Computed values

GW (G₀W₀@PBE) gives CuAu-ordered Ga0.5Al0.5N a computed band gap of 4.30 eV.

r2SCAN predicts that TiSiC2 [P-4m2, No. 115] (-1.6% isotropic strain within the (110) plane) has a computed band gap of 0.93 eV.

PBEsol gives HfTiCN [P3m1, No. 156] (at the lattice parameters of HfMoCN) a density of states within about 0.2 eV of the Fermi level of 0.631 states/eV per atom, a mean Fermi velocity of 3.065 10⁵ m/s, a Drude plasma energy (mean over directions) of 4.130 eV, a Drude plasma energy (in the basal plane) of 3.889 eV, a Drude plasma energy (along c) of 4.574 eV and a resistivity times mean free path, ρλ (mean over directions) of 10.07 10⁻¹⁶ Ω m².

LDA gives palladium silicide [Fm-3m, No. 225] a lowest optical phonon at the zone centre (negative if imaginary) of 199.2 cm⁻¹.

r2SCAN gives LuCu2Si2 [I4/mmm, No. 139] (at the lattice parameters of CaCu2Si2) a density of states within about 0.2 eV of the Fermi level of 0.230 states/eV per atom.

MACE-MPA-0 (machine-learned potential) gives TiW7 [Im-3m, No. 229] an energy of formation of -0.08 eV per atom.

r2SCAN gives Ba2PI [R-3m, No. 166] a computed smallest direct gap of 1.447 eV.

PBEsol gives TaNbN [P4/nmm, No. 129] a lattice constant a of 3.121 Å, a lattice constant c of 7.914 Å, a density of 12.40 g/cm³ and a mean distance to the nearest neighbour of 2.200 Å.

PBEsol predicts that RuPtAgGa [F-43m, No. 216] (at the lattice parameters of RuPtAgAl) has a lowest optical phonon at the zone centre (negative if imaginary) of 130.5 cm⁻¹, an electron-phonon coupling constant λ of 0.396 and an electrons' mean free path at 300 K of 4.623 nm.

r2SCAN gives RuNiSi4 [P4/mmm, No. 123] a lowest optical phonon at the zone centre (negative if imaginary) of 133.8 cm⁻¹.

PBEsol predicts that rock-salt yttrium arsenide [Fm-3m, No. 225] has a longitudinal speed of sound in a polycrystal of 5.232 km/s, a transverse speed of sound in a polycrystal of 3.102 km/s and an elastic Debye temperature of 355.8 K.

HSE06@PBE predicts that lithium oxide [Fm-3m, No. 225] has a computed band gap of 6.67 eV. In experiments on it, the band gap is 8.0 eV (single crystal).